Simulation summary

HISS predicts that an O vacancy near the interface of amorphous La2O3 on amorphous SiO2 (0.3 Å into the amorphous SiO2 from interface 1, at a site bonded to 2 La + 1 Si, Fermi level at the VBM of amorphous La2O3, against O2 molecules) (remark: one site in one model; not converged with the cell's size; not checked against measurements) has an E_form(q = +2) of 0.28 eV.

r²SCAN+rVV10//rev-vdW-DF2 predicts that Ru(CH3C(CH)C(CH2)CH3)(CO)3 on the mixed Al/Ru termination of RuAl(110) (remark: the same calculation in rev-vdW-DF2 missed its lab check; the slab's lower magnetic state isn't used) has an energy of formation from Ru(s), CH4(g), H2O(g) and H2(g) of 8.73 eV.

r²SCAN+rVV10//rev-vdW-DF2 predicts that SiH3* on CsCl-structured RuSi(110), Ru/Si-terminated, precovered with 12.3 F nm⁻² (0.97 nm² surface supercell) (remark: the same calculation in rev-vdW-DF2 missed its lab check on clean surfaces; the surface itself rearranges; the layer rearranges into a lower form than its reference; may include a further rebuilding of the surface) has a formation energy w.r.t. SiH4(g) + H2(g) of -0.75 eV and a change in E_ads with respect to the pristine surface (positive = less strongly bound) of 0.71 eV.

hybrid DFT (HSE06) predicts that an O vacancy near the a-Al2O3/ZnO(11-20) interface (interface 2, 3.5 Å into a-Al2O3, site CN = 3 (Al), εF at VBM of ZnO, μ set by the O2 molecule) (remark: one site in one model; a nearby site is lower; a lower state of another sort isn't counted; not converged with the cell's size; a lower structure may be missing; not checked against measurements) has an E_form(q = +2) of 0.32 eV.

HSE06 (relaxed in HSE06) predicts that interstitial H in non-crystalline In-W oxide of metal ratio In:W = 5:1 (average over sites, Fermi energy at the conduction band bottom, with respect to ½H2) (remark: a learned potential made the glass; not checked against measurements; single trapped electrons weren't searched, and may be lower in hybrids) has an E_form, charge state +1 of -0.55 eV, an E_form, charge state -1 of 0.10 eV and an energy of formation at charge -1, taking only the hydride form for charge -1 of 0.89 eV.

RPBE//rev-vdW-DF2 predicts that atomic H adsorbed on Al-terminated Ni2Al3(10-11) (remark: the same calculation in rev-vdW-DF2 missed its lab check) has a reaction energy of formation from gaseous H2 of -0.36 eV.

hybrid DFT (HSE06) gives N_O near the Al2SiO5/GaN(0001) interface (0.8 Å into the amorphous Al2SiO5 from interface 1, the Ga face, (0001), of GaN against Al2SiO5, at a site bonded to 2 Al + 1 Ga, Fermi level at the VBM of GaN, against N2 molecules and O2 molecules) (remark: one site in one model; not checked against measurements) an E_form(q = 0) of 4.97 eV and an E_form(q = -1) of 7.12 eV.

DFT (r2SCAN) gives chlorine substituting for oxygen in amorphous gallium zinc oxide with Ga:Zn = 5:1 (O site originally coordinated by three Ga at 1.85, 1.85 and 1.89 Å, Fermi level at the CBM, relative to ½Cl2 and ½O2) (remark: a learned potential made the glass; not checked against measurements; one site in one model; a lower form of another sort isn't counted) an E_form, charge state +1 of 3.42 eV.

hybrid DFT (HSE06) predicts that interstitially incorporated C close to where the Al2O3 film meets the 4H-SiC(0001) substrate (0.7 Å into the amorphous Al2O3 from interface 1, the Si face, (0001), of 4H-SiC against Al2O3, bonded to 1 C + 3 Si at charge +2, bonded to 4 Si at charge -2, Fermi level at the VBM of 4H-SiC, against graphite) (remark: one site in one model; includes a wider rearrangement of the stack; its depth differs with its charge; not checked against measurements) has an E_form(q = +2) of 0.87 eV and an E_form(q = +1) of 3.73 eV.

hybrid DFT (HSE06) gives F interstitial in amorphous In-Ga-Zn-O (In:Ga:Zn = 4:1:1) (site where it relaxes to a fluoride ion in the -1 charge state, F coordinated to two In (2.15, 2.16 Å) and one Zn (2.48 Å), Fermi level at the CBM, referenced to ½F2) (remark: a learned potential made the glass; not checked against measurements; one site in one model; includes a lasting rearrangement of the glass) an E_form, charge state -1 of -3.11 eV.

optB88-vdW//rev-vdW-DF2 predicts that CHCHCCH(O)CH2CH2CC(ads) on Rh(100) (remark: the same calculation in rev-vdW-DF2 missed its lab check) has an E_form (ref. CH4(g), H2O(g), H2(g)) of 6.75 eV.

DFT (r2SCAN) predicts that interstitial O near the interface of amorphous SiO2 on amorphous InGaZnO4 (5.1 Å into the amorphous InGaZnO4 from interface 1, bonded to 1 O at charge +2, bonded to 1 Ga + 1 In + 1 Zn at charge 0, Fermi level at the VBM of amorphous InGaZnO4, against O2 molecules) (remark: one site in one model; the defect moves or rebonds away from this site; not checked against measurements) has an E_form(q = 0) of 1.11 eV.

r²SCAN+rVV10//rev-vdW-DF2 gives Al(CH3)2_ad on the mixed Al–Ir termination of IrAl(110) already covered by Ir adatoms at an areal density of 15.6 nm⁻² (1.02 nm² surface supercell) (remark: the same calculation in rev-vdW-DF2 missed its lab check on clean surfaces; an adsorbed state may be short-lived) a formation energy, ΔE_form, using solid Al, CH4 gas and H2 gas as references of -1.14 eV and a change in E_ads with respect to the pristine surface (positive = less strongly bound) of -0.50 eV.

RPBE//rev-vdW-DF2 predicts that SiH2Cl adsorbed on Si-terminated MnP-type RhSi(011) (axes b < a < c) precovered with 4.4 PF3 per nm² (1.58 nm² cell) (remark: the same calculation in rev-vdW-DF2 missed its lab check on clean surfaces) has an E_form (ref. SiH4(g), HCl(g), H2(g)) of 0.11 eV.

RPBE//rev-vdW-DF2 gives NH2 on the (0001) surface of ruthenium precovered with 9.8 CO species per nm² (1.02 nm² surface supercell) (remark: the same calculation in rev-vdW-DF2 missed its lab check on clean surfaces) a formation energy w.r.t. NH3(g) + H2(g) of 0.08 eV and a change in E_ads with respect to the pristine surface (positive = less strongly bound) of 0.27 eV.

RPBE//rev-vdW-DF2 gives CHC adsorbed on Ir(111) precovered with 5.8 N per nm² (1.03 nm² cell) (remark: the same calculation in rev-vdW-DF2 missed its lab check on clean surfaces; the layer rearranges into a higher form than its reference, and a lower one may exist) a formation energy w.r.t. CH4(g) + H2(g) of 4.24 eV and a change in E_ads with respect to the pristine surface (positive = less strongly bound) of 1.03 eV.